First-principles data

crystal; case; theory; remark; result
a-Si:H with 10 at.% H (H12Si108 model); reaction Si-Si + HF → Si-F + H-Si of one molecule with one Si-Si bond, at one 2.36 Å bond picked as typical, with the attacked Si bonded to 4 Si, and the leaving Si to 4 Si at angles of 88°, 102° and 111° to the bond, at the transition state; r²SCAN+rVV10; "a learned potential made the glass; the highest of 2 saddles"; "imaginary wavenumber with the rest of the glass held still 1161 cm-1; distance from the attacked Si to the leaving Si 2.59 Å; distance from the attacked Si to the molecule's F 2.56 Å; distance from the molecule's F to the transferred H 1.36 Å; distance from the leaving Si to the transferred H 1.84 Å"
glassy ZrO2; reaction Zr-O + H2O → Zr-OH + H-O of one molecule with one Zr-O bond, in the activated complex formed at one typical 2.05 Å bond, where the attacked Zr has 6 O ligands and the departing O binds 3 Zr at 99° and 125° to that bond; r²SCAN+rVV10; "a learned potential made the glass; other bonds change too; the attacked bond doesn't fully break"; "imaginary wavenumber with the rest of the glass held still 340 cm-1; distance from the attacked Zr to the leaving O 2.09 Å; distance from the attacked Zr to the molecule's O 2.86 Å; distance from the molecule's O to the transferred H 1.23 Å; distance from the leaving O to the transferred H 1.19 Å"
a-C:H (36 at.% H, C96H54); reaction C=C + HF → C(F)-CH of one molecule with one C=C bond, at one 1.35 Å bond picked for a low transition state, with the attacked C bonded to 3 C, and the double bond's other C to 3 C at angles of 109° and 115° to the bond, at the transition state; r²SCAN+rVV10; the glass is a bond-switching model; "imaginary wavenumber with the rest of the glass held still 122 cm-1; distance from the attacked C to the double bond's other C 1.48 Å; distance from the attacked C to the molecule's F 2.47 Å; distance from the molecule's F to the transferred H 1.94 Å; distance from the double bond's other C to the transferred H 1.11 Å"
amorphous SiOCN with 11% H (modelled as Si40O40N18C10H14); reaction Si-O + NH3 → Si-NH2 + H-O of one molecule with one Si-O bond, at one 1.68 Å bond picked for a low transition state, with the attacked Si bonded to 2 O, 1 N and 1 C, and the leaving O to 2 Si at an angle of 153° to the bond, at the transition state; r²SCAN+rVV10; "the glass is a bond-switching model; the highest of 2 saddles"; "imaginary wavenumber with the rest of the glass held still 86 cm-1; distance from the attacked Si to the leaving O 2.41 Å; distance from the attacked Si to the molecule's N 1.88 Å; distance from the molecule's N to the transferred H 1.03 Å; distance from the leaving O to the transferred H 2.38 Å"
hydrogenated a-SiC containing 42 atom % H (Si40C44H60 supercell); reaction Si-Si + HCl → Si-Cl + H-Si of one molecule with one Si-Si bond, at one 2.4 Å bond picked for a low transition state, with the attacked Si bonded to 3 C and 1 Si, and the leaving Si to 3 C and 1 Si at angles of 96°, 101° and 118° to the bond, at the transition state; r²SCAN+rVV10; the glass is a bond-switching model; "imaginary wavenumber with the rest of the glass held still 839 cm-1; distance from the attacked Si to the leaving Si 2.67 Å; distance from the attacked Si to the molecule's Cl 3.03 Å; distance from the molecule's Cl to the transferred H 1.69 Å; distance from the leaving Si to the transferred H 2.00 Å"
hydrogenated amorphous silicon nitride (SiN:H) with 20% H (modelled as Si44N62H26); reaction Si-N + HF → Si-F + H-N of one molecule with one Si-N bond, at one 1.76 Å bond picked as typical, with the attacked Si bonded to 4 N, and the leaving N to 1 H and 2 Si at angles of 103° and 121° to the bond, at the transition state; r²SCAN+rVV10; "the glass is a bond-switching model; the attacked bond doesn't fully break"; "imaginary wavenumber with the rest of the glass held still 120 cm-1; distance from the attacked Si to the leaving N 1.85 Å; distance from the attacked Si to the molecule's F 2.41 Å; distance from the molecule's F to the transferred H 1.26 Å; distance from the leaving N to the transferred H 1.13 Å"
PSG with a 1:8 P:Si atomic ratio (modeled as Si32P4O74); reaction P-O + H2 → P-H + H-O of one molecule with one P-O bond, at one typical 1.59 Å bond of the attacked PO4 unit, leaving O shared by 2 P with a bond angle of 133°, transition-state values; r²SCAN+rVV10; "the glass is a bond-switching model; the highest of 2 saddles; the H passes by way of another atom; a higher saddle may lie on the way"; "imaginary wavenumber with the rest of the glass held still 1504 cm-1; distance from the attacked P to the leaving O 1.59 Å; distance from the attacked P to the molecule's attacking H 1.75 Å; distance from the molecule's attacking H to the transferred H 1.08 Å; distance from the leaving O to the transferred H 2.52 Å"
hydrogenated amorphous silicon carbonitride (a-SiCN:H, 39 at.% H, Si36N22C28H54 cell); reaction Si-H + CH3OH → Si-OCH3 + H2 of one molecule with one Si-H bond, at one 1.5 Å bond picked as typical, with the attacked Si bonded to 1 H, 1 N and 2 C, and the leaving H to 1 Si, at the transition state; r²SCAN+rVV10; the glass is a bond-switching model; "imaginary wavenumber with the rest of the glass held still 580 cm-1; distance from the attacked Si to the leaving H 1.74 Å; distance from the attacked Si to the molecule's O 1.97 Å; distance from the molecule's O to the transferred H 1.08 Å; distance from the leaving H to the transferred H 1.19 Å"
hydrogenated amorphous silicon carbonitride (a-SiCN:H, 21 at.% H, Si46N32C26H28 cell); reaction Si-C + HF → Si-F + H-C of one molecule with one Si-C bond, at one 1.91 Å bond picked as typical, with the attacked Si bonded to 2 N and 2 C, and the leaving C to 4 Si at angles of 98°, 118° and 137° to the bond, at the transition state; r²SCAN+rVV10; the glass is a bond-switching model; "imaginary wavenumber with the rest of the glass held still 251 cm-1; distance from the attacked Si to the leaving C 2.06 Å; distance from the attacked Si to the molecule's F 2.04 Å; distance from the molecule's F to the transferred H 1.26 Å; distance from the leaving C to the transferred H 1.23 Å"
low-density a-SiO2; reaction Si-O + H2O → Si-OH + H-O of one molecule with one Si-O bond, at one typical 1.63 Å bond of the attacked SiO4 unit, leaving O shared by 2 Si with a bond angle of 127°, transition-state values; r²SCAN+rVV10; the glass is a bond-switching model; "imaginary wavenumber with the rest of the glass held still 228 cm-1; distance from the attacked Si to the leaving O 1.89 Å; distance from the attacked Si to the molecule's O 1.78 Å; distance from the molecule's O to the transferred H 1.37 Å; distance from the leaving O to the transferred H 1.08 Å"
glassy SrTiO3; reaction Ti-O + H2O → Ti-OH + H-O of one molecule with one Ti-O bond, at one 1.76 Å bond picked for a low transition state, with the attacked Ti bonded to 5 O, and the leaving O to 1 Ti and 2 Sr at angles of 96° and 141° to the bond, at the transition state; r²SCAN+rVV10; "a learned potential made the glass; other bonds change too; the attacked bond doesn't fully break"; "imaginary wavenumber with the rest of the glass held still 620 cm-1; distance from the attacked Ti to the leaving O 1.84 Å; distance from the attacked Ti to the molecule's O 2.83 Å; distance from the molecule's O to the transferred H 1.24 Å; distance from the leaving O to the transferred H 1.20 Å"
borosilicate glass with four B to 15 Si (modelled as Si30B8O72); reaction B-O + NH3 → B-NH2 + H-O of one molecule with one B-O bond, at one 1.37 Å bond picked for a low transition state, with the attacked B bonded to 3 O, and the leaving O to 1 B and 1 Si at an angle of 124° to the bond, at the transition state; r²SCAN+rVV10; the glass is a bond-switching model; "imaginary wavenumber with the rest of the glass held still 709 cm-1; distance from the attacked B to the leaving O 2.14 Å; distance from the attacked B to the molecule's N 1.53 Å; distance from the molecule's N to the transferred H 1.16 Å; distance from the leaving O to the transferred H 1.36 Å"
hydrogenated silicon-rich silicon nitride (SRN, a-SiN:H, H atomic fraction 13%) represented by Si52N56H16; reaction Si-Si + H2O → Si-OH + H-Si of one molecule with one Si-Si bond, at one 2.26 Å bond picked for a low transition state, with the attacked Si bonded to 3 N and 1 Si, and the leaving Si to 3 N and 1 Si at angles of 96°, 109° and 122° to the bond, at the transition state; r²SCAN+rVV10; "the glass is a bond-switching model; the highest of 2 saddles"; "imaginary wavenumber with the rest of the glass held still 1322 cm-1; distance from the attacked Si to the leaving Si 2.79 Å; distance from the attacked Si to the molecule's O 1.66 Å; distance from the molecule's O to the transferred H 3.19 Å; distance from the leaving Si to the transferred H 1.94 Å"
SiBCN glass (H atomic fraction 8%, model stoichiometry Si28B24N54C8H10); reaction Si-N + HF → Si-F + H-N of one molecule with one Si-N bond, at one 1.74 Å bond picked as typical, with the attacked Si bonded to 4 N, and the leaving N to 1 B and 2 Si at angles of 116° and 121° to the bond, at the transition state; r²SCAN+rVV10; "the glass is a bond-switching model; other bonds change too; the attacked bond doesn't fully break"; "imaginary wavenumber with the rest of the glass held still 772 cm-1; distance from the attacked Si to the leaving N 1.85 Å; distance from the attacked Si to the molecule's F 2.09 Å; distance from the molecule's F to the transferred H 1.16 Å; distance from the leaving N to the transferred H 1.31 Å"
porous OSG (SiCOH) with CH3/Si = 2/3 (Si27C18O45H54 cell); reaction Si-CH3 + HCl → Si-Cl + CH4 of one molecule with one Si-CH3 bond, transition state for one representative 1.83 Å Si–C bond, attacked Si coordinated by 3 O and 1 C, leaving C by 3 H and 1 Si at 110°, 111° and 111° to that bond; r²SCAN+rVV10; the glass is a bond-switching model; "imaginary wavenumber with the rest of the glass held still 300 cm-1; distance from the attacked Si to the leaving C 2.14 Å; distance from the attacked Si to the molecule's Cl 2.62 Å; distance from the molecule's Cl to the transferred H 1.83 Å; distance from the leaving C to the transferred H 1.22 Å"
borophosphosilicate glass (Si28B6P4O75, B:P:Si = 3:2:14); reaction B-O + H2O → B-OH + H-O of one molecule with one B-O bond, TS for a single representative bond with d(B–O) = 1.38 Å, ∠B–O–P = 142°, attacked B bonded to 3 O, leaving O to 1 B + 1 P; r²SCAN+rVV10; the glass is a bond-switching model; "imaginary wavenumber with the rest of the glass held still 746 cm-1; distance from the attacked B to the leaving O 1.92 Å; distance from the attacked B to the molecule's O 1.50 Å; distance from the molecule's O to the transferred H 1.12 Å; distance from the leaving O to the transferred H 1.33 Å"